{"formula": "interstitial O in non-crystalline In-Zn oxide of metal ratio In:Zn = 2:1", "xc": "HSE06 (relaxed in HSE06)", "remark": "a learned potential made the glass; not checked against measurements, and a related check on crystals missed", "transition energy E(0/-2), standard deviation over sites [eV]": 0.18, "transition energy E(-1/-2), standard deviation over sites [eV]": 0.22}
{"formula": "oxygen vacancy in amorphous indium–aluminum oxide (In:Al atomic ratio 2:1)", "xc": "HISS", "remark": "a learned potential made the glass; not checked against measurements; leaves out sites that trap nothing; some of its traps are shallow in r2SCAN, and may ionise in a larger cell", "transition energy E(+2/0), standard deviation over sites [eV]": 0.45, "transition energy E(+2/0), standard deviation over sites, after any downhill jump in each charge state [eV]": 0.24, "σ[ε(+2/0)] over sites, both charges kept on one site [eV]": 0.31}
{"formula": "interstitial H in non-crystalline In-W oxide of metal ratio In:W = 14:1", "xc": "DD-PBE0", "remark": "a learned potential made the glass; not checked against measurements; single trapped electrons weren't searched, and may be lower in hybrids; some of its traps are shallow in r2SCAN, and may ionise in a larger cell", "transition energy E(+1/-1), standard deviation over sites [eV]": 0.17, "transition energy E(+1/-1), standard deviation over sites, after any downhill jump in each charge state [eV]": 0.15}
{"formula": "interstitial H in amorphous In-Hf oxide (In:Hf = 5:1)", "xc": "r2SCAN", "remark": "a learned potential made the glass; not checked against measurements; the RPA puts such levels lower in energy; some of its traps are shallow in r2SCAN, and may ionise in a larger cell", "transition energy E(+1/-1), standard deviation over sites [eV]": 0.25, "transition energy E(+1/-1), standard deviation over sites, after any downhill jump in each charge state [eV]": 0.23}
{"formula": "one H substituting for O in amorphous In-Ga-Zn oxide (In:Ga:Zn = 1:1:4)", "xc": "DD-PBE0", "remark": "a learned potential made the glass; not checked against measurements; some of its traps are shallow in r2SCAN, and may ionise in a larger cell; at some sites another trap is over 1 eV lower", "transition energy E(+1/-1), standard deviation over sites, after any downhill jump in each charge state [eV]": 0.21}
{"formula": "Cl_O in amorphous Ga-Zn oxide (Ga:Zn = 5:1)", "xc": "HISS", "remark": "a learned potential made the glass; not checked against measurements", "transition energy E(+1/-1), standard deviation over sites [eV]": 0.38}